DFT results

WCr intermetallic [Pm3̄m]; DFT-LDA; density of states within about 0.2 eV of the Fermi energy 0.569 states/eV per atom; average band velocity magnitude at E_F 4.720 10⁵ m/s
Sc₂RuSn intermetallic, (110) slab, thickness: approx. 9 Å, indexing: ordered cell, substitution: Fe for outermost Ru; r²SCAN; density of states within about 0.2 eV of the Fermi energy 0.703 states/eV per atom; spin polarization near the Fermi level -8.04 %; maximum spin magnetic moment on a single atom 2.403 μ_B
NiAs-type IrSn [P63/mmc], (100) surface, 10.0 Å film; r²SCAN; density of states within about 0.2 eV of the Fermi energy 0.545 states/eV per atom
Zr₃NbPd₂ intermetallic [P4/mmm], (101) surface plane, 12.7-Å-thick slab; BEEF-vdW; density of states within about 0.2 eV of the Fermi energy 1.220 states/eV per atom
Pd₂Ni intermetallic [Immm], (010) surface plane, 9.2-Å-thick slab; HSE; density of states within about 0.2 eV of the Fermi energy 0.374 states/eV per atom; spin polarization near the Fermi level -37.75 %
LaNi₂SnP (lanthanum nickel tin phosphide) [P4/nmm], (100) surface plane, 10.6-Å-thick slab; HSE; density of states within about 0.2 eV of the Fermi energy 0.442 states/eV per atom
MgCu₅ intermetallic [C2/m]; WC; density of states within about 0.2 eV of the Fermi energy 0.308 states/eV per atom
Mg₅Zn₄ intermetallic [I4/mmm], (100) surface plane, 8.7-Å-thick slab; HSEsol (remark: doubtful); density of states within about 0.2 eV of the Fermi energy 0.404 states/eV per atom